## La-terminated X1 oxyorthosilicate-structured La2SiO5(010) with a Pt(111) overlayer
r2SCAN+rVV10 results
remark: this method failed a lab check: a work of adhesion's change between two substrates
separation work: 1.12 J m⁻²
adhesion energy W_ad (capped at twice the metal's surface energy): 1.12 J m⁻²
wetting angle: 118 deg

## trigonal TiS2(0001)/TiO2(110) [P4_2/mnm]
r2SCAN+rVV10 results
ideal work of separation (W_sep): 0.297 J m⁻²
d_min (film–substrate): 3.03 angstrom
interface dipole: 0.196 eV

## Zn4BeS5 (I-4m2)
HSE06 results
min[E_CB2(k) − E_CB1(k)] for k near the CBM (HSE06, up to 5 eV): 0.33 eV

## amorphous Er0.5Si0.5O1.5N0.17 on 4H-SiC
r2SCAN with hybrid band edges results
remark: a learned potential made the glass; 4f levels left out
valence band offset (barrier for holes from 4H-SiC into Er0.5Si0.5O1.5N0.17): 1.66 eV

## cubic TiIr3(111)/fcc Pt(111)
r2SCAN+rVV10 results
ideal work of separation (W_sep): 5.33 J m⁻²
d_min (film–substrate): 2.70 angstrom
Φ(TiIr3) − Φ(Pt): -0.853 eV

## palmierite-type Sr3V2O8(01-12) grown on tetragonal HfO2(001)
r2SCAN+rVV10 with HSE06 band edges results
VBM of Sr3V2O8 relative to HfO2: -0.209 eV
CBM of Sr3V2O8 relative to HfO2: -1.28 eV

## Ca0.5Pb0.5HfO3/BaSnO3 on BaSnO3(001)
a dielectric-dependent hybrid+SOC results
VBM of Ca0.5Pb0.5HfO3 relative to BaSnO3: 1.39 eV
calculated energy gap of Ca0.5Pb0.5HfO3: 4.43 eV
calculated energy gap of BaSnO3: 3.03 eV

## Pnnm NiSb2(010) on P-1 Nb2Se9(010)
r2SCAN+rVV10 with HSE06 band edges results
remark: this method failed a lab check: a barrier's change between two metals on one substrate
electron injection barrier: 0.869 eV
hole injection barrier: 0.619 eV

## rhombohedral RbLuSe2(10-14) grown on zircon-type ZrSiO4(110)
r2SCAN+rVV10 with HSE06 band edges results
VBM of RbLuSe2 relative to ZrSiO4: 4.11 eV
CBM of RbLuSe2 relative to ZrSiO4: 0.277 eV

## orthorhombic CsPbBr3(010)/α-CdP2(100)
r2SCAN+rVV10 results
ideal work of separation (W_sep): 0.504 J m⁻²
d_min (film–substrate): 2.75 angstrom
interface dipole: 0.328 eV

## monoclinic ZnSiO3(110) grown on tetragonal CuInS2(101)
r2SCAN+rVV10 with HSE06 band edges results
VBM of ZnSiO3 relative to CuInS2: -2.99 eV
CBM of ZnSiO3 relative to CuInS2: 1.37 eV

## interface of Si1−xGex (x = 0.6875) with Ge1−xSnx (x = 0.09375) grown on Ge0.96875Sn0.03125(001)
HSE06+SOC results
CBM of Ge0.90625Sn0.09375 relative to Si0.3125Ge0.6875: 0.0816 eV
VBM of Si0.3125Ge0.6875 relative to Ge0.90625Sn0.09375: -0.325 eV
calculated energy gap of Si0.3125Ge0.6875: 0.674 eV
calculated energy gap of Ge0.90625Sn0.09375: 0.431 eV

## Im-3m Li(110) on P-6m2 WC(11-20)
r2SCAN+rVV10 results
ideal work of separation (W_sep): 2.54 J m⁻²
d_min (film–substrate): 2.25 angstrom
Φ(Li) − Φ(WC): -1.53 eV

## vertical MoxW1−xTe2 (x = 0.25)/PbI2 heterostructure of monolayers
HSE06 with r2SCAN's spin-orbit shift results
calculated energy gap of PbI2: 2.54 eV
calculated energy gap of Mo0.25W0.75Te2: 1.22 eV

## Pm-3m ScAl3(100) on R-3m CuAlO2(01-12)
r2SCAN+rVV10 results
remark: this method failed a lab check: work of separation
ideal work of separation (W_sep): 1.60 J m⁻²

## P63/mmc Mg(0001) on P63/mmc Tm(0001)
r2SCAN+rVV10 results
ideal work of separation (W_sep): 1.94 J m⁻²
d_min (film–substrate): 3.10 angstrom
Φ(Mg) − Φ(Tm): 0.460 eV

## C2/m Ni3Sn4(001) on Pm-3m SrTiO3(100)
r2SCAN+rVV10 results
remark: this method failed a lab check: work of separation
ideal work of separation (W_sep): 1.26 J m⁻²

## Fm-3m NbN(100) on Pm-3m KZnF3(100)
r2SCAN+rVV10 with HSE06 band edges results
remark: this method failed a lab check: a barrier's change between two metals on one substrate
electron injection barrier: 1.38 eV
hole injection barrier: 5.00 eV

## P63/mmc Tc(0001) on Cmc21 Zn2PN3(100)
r2SCAN+rVV10 results
remark: this method failed a lab check: work of separation
ideal work of separation (W_sep): 2.32 J m⁻²

## interface of In0.9375Ga0.0625As0.25P0.75 with In0.5625Ga0.4375As0.9375P0.0625 grown on InP(001)
HSE06+SOC results
CBM of In0.5625Ga0.4375As0.9375P0.0625 relative to In0.9375Ga0.0625As0.25P0.75: -0.195 eV
VBM of In0.9375Ga0.0625As0.25P0.75 relative to In0.5625Ga0.4375As0.9375P0.0625: -0.259 eV
calculated energy gap of In0.9375Ga0.0625As0.25P0.75: 1.11 eV
calculated energy gap of In0.5625Ga0.4375As0.9375P0.0625: 0.659 eV

## rhombohedral RbHoO2(10-14) grown on tetragonal CuInSe2(101)
r2SCAN+rVV10 with HSE06 band edges results
remark: 4f levels left out
VBM of RbHoO2 relative to CuInSe2: -1.07 eV
CBM of RbHoO2 relative to CuInSe2: 3.25 eV

## fcc Au(100)/tetragonal TiAlN2(001) [rock salt (100)]
r2SCAN+rVV10 results
ideal work of separation (W_sep): 2.20 J m⁻²
d_min (film–substrate): 2.60 angstrom
Φ(Au) − Φ(TiAlN2): 3.47 eV

## cubic ScSe(100)/antifluorite Li2O(111)
r2SCAN+rVV10 results
remark: this method failed a lab check: work of separation
ideal work of separation (W_sep): 0.486 J m⁻²

## orthorhombic Ag2SO4(011)/cubic GaAs(110)
r2SCAN+rVV10 results
ideal work of separation (W_sep): 1.13 J m⁻²
d_min (film–substrate): 1.97 angstrom
interface dipole: -0.521 eV

## tetragonal CuAlSe2(101) grown on monoclinic Ga2O3(100)
r2SCAN+rVV10 with HSE06 band edges results
VBM of CuAlSe2 relative to Ga2O3: 3.35 eV
CBM of CuAlSe2 relative to Ga2O3: 1.49 eV

## rock salt-structured ZrC(001) with a Fe(110) overlayer
r2SCAN+rVV10 results
separation work: 3.04 J m⁻²
adhesion energy W_ad (capped at twice the metal's surface energy): 3.04 J m⁻²
wetting angle: 86.0 deg
interfacial distance: 1.61 angstrom

## Pm-3m LaPd3(100) on Fm-3m PbSe(100)
r2SCAN+rVV10 results
d_min (film–substrate): 2.72 angstrom
interface dipole: 0.557 eV

## chalcopyrite CaGeN2(100) grown on orthorhombic Sc2S3(001)
r2SCAN+rVV10 with HSE06 band edges results
VBM of CaGeN2 relative to Sc2S3: -0.0607 eV
CBM of CaGeN2 relative to Sc2S3: 2.02 eV

## cubic TbHg(100)/cubic BaF2(111)
r2SCAN+rVV10 results
remark: this method failed a lab check: work of separation
ideal work of separation (W_sep): 0.945 J m⁻²

## Mo on a BeTe(001) substrate
r2SCAN with HSE06 band edges results
remark: this method failed a lab check: a barrier's change between two contacts on one III–V crystal; this method failed a lab check: a barrier's change between two nitrides or other such compounds on Si or Ge
electron injection barrier: 2.38 eV
hole injection barrier: 0.0259 eV

## rhombohedral KLaS2(10-14)/cubic SrS(100)
r2SCAN+rVV10 results
ideal work of separation (W_sep): 1.03 J m⁻²
d_min (film–substrate): 2.95 angstrom
interface dipole: 0.0891 eV

## cubic CaTe(100)/chalcopyrite ZnSnSb2(100)
r2SCAN+rVV10 results
ideal work of separation (W_sep): 0.302 J m⁻²
d_min (film–substrate): 3.21 angstrom
interface dipole: -0.102 eV